Computed values

gas-phase dissociative electron attachment e⁻ + SbMe2(iPr) → SbMe2 + iPr⁻ / PBE0-D3(BJ)//ωB97X-D3(BJ) (remark: not checked against measurements) / E_th (thermochemical, 0 K): 2.55 eV
single Li atom on free-standing monolayer 1H-MoS₂ with a single Mo vacancy, adsorption site, 80-atom periodic sheet / HSE06+rVV10 on r²SCAN+rVV10 geometries / highest occupied level relative to vacuum on the atom side: -5.81 eV / LUMO energy relative to the vacuum level on the atom's side: -5.08 eV
complex formation equilibrium [La(H₂O)₉]³⁺ + C₂O₄²⁻ ⇄ [La(C₂O₄)(H₂O)₇]⁺ + 2 H₂O in aqueous medium, ligand, in any protonation state: oxalate / ωB97M-V/SMD//B3LYP-D4 with no outer waters (remark: this method missed its lab check; the method's mean absolute error on like measurements is 8.1 log units) / common logarithm of the equilibrium binding constant at 25 °C: 12.5 / standard reaction Gibbs energy at 25 °C: -71.4 kJ mol⁻¹
gas-phase dissociation GaMe2(OSiMe3) → GaMe(OSiMe3) + CH3 / ωB97M-V//ωB97X-D3(BJ) (remark: not checked against measurements) / D_0: 3.19 eV
H interstitial near the Si₃N₄–Si(001) interface, site in a-Si₃N₄ at 4.3 Å from interface no. 2, bound to 1 N in the +1 state and to 1 Si in the -1 state / HSE06 hybrid DFT (remark: one site in one model; one charge is only metastable; this method missed its lab check) / E_t − E_v (0/-1), a-Si₃N₄: 0.84 eV / E_C − E_t (0/-1, a-Si₃N₄): 3.61 eV
SF₄/α-cristobalite SiO₂(101), single-silanol density 4.9 nm⁻², molecular adsorption, coverage 0.61 nm⁻² / RPBE-D3//r²SCAN+rVV10 (remark: the same calculation in r2SCAN+rVV10 missed its lab check) / adsorption energy E_ads (negative = exothermic): -0.36 eV
AlN(0001) with three NH₂ and one NH₃ per four surface Al atoms, aniline adsorbed, A = 1.00 nm² per cell / optB88-vdW//r²SCAN+rVV10 (remark: not checked against measurements; the polar slab has an unscreened field) / adsorption energy for molecular (undissociated) adsorption, negative if favorable: -0.74 eV
pristine molybdenum (110) substrate, surface Mo atom (bonded to 10 Mo, and to N of the adsorbate; 0.1 Å above the adsorbate-free surface's top heavy atom; one of 2 alike) beside the adsorbed product of the step SiH3(NiPr2) → SiH3* + NiPr2*, adsorption density 0.89 nm⁻² / r²SCAN ΔSCF on r²SCAN+rVV10 geometries (remark: its lab check passed, but had no case like this; the product may have lower forms) / binding energy E_b of the molybdenum 3d5/2 level with respect to the Fermi energy after calibration to one experimental line: 227.81 eV / Mo 3d5/2 binding energy shift relative to the substrate peak: -0.08 eV / Mo 3d5/2 initial-state shift vs. the substrate line: 0.02 eV / final-state contribution to the Mo 3d5/2 core-level shift relative to the substrate peak: -0.10 eV
hydroxylated monoclinic ZrO2(-111), with 4.5 bridging OH per nm², Si atom (in Cl3Si; bonded to 3 Cl, and to O of the surface) of the adsorbed product of the step O-H* + SiCl4 → O-SiCl3* + HCl, coverage 0.75 per nm² / HSE06 ΔSCF on r²SCAN+rVV10 geometries (remark: not checked against measurements; the product may have lower forms) / Si 2p3/2 core-level shift with respect to Si bound to 4 Cl atoms in gaseous SiCl₄: -2.17 eV
precursor complex for the gas-phase TaI₅ + SiH₂ → Ta(SiH₂I)I₄ insertion, multiplicity = 1 / PBE0-D3(BJ)//ωB97X-D3(BJ) (remark: not checked against measurements) / relative enthalpy ΔH at 298 K (isolated reactants taken as zero): -148.6 kJ mol⁻¹
O vacancy in amorphous In–Ga–Zn–O with a cation ratio In:Ga:Zn of 3:1:1 / HSE06 (relaxed in HSE06) (remark: a learned potential made the glass; not checked against measurements) / σ(E_m) for long-range migration from the deepest site, over samples, q = +2: 0.36 eV
bare TiN(100) slab, reaction benzaldehyde → C7H5O* + H* (by C-H scission, on the surface's metal atoms), A = 1.16 nm² per cell / rev-vdW-DF2//r²SCAN+rVV10 (remark: r2SCAN+rVV10 missed its lab check on barriers) / transition-state energy relative to the adsorbed state: 1.88 eV / ΔE_TS (vs. separated reactants): 0.00 eV